[PBEsol] NaMgF3 in No. 63, started as Cmc21: theoretical energy gap = 6.7 eV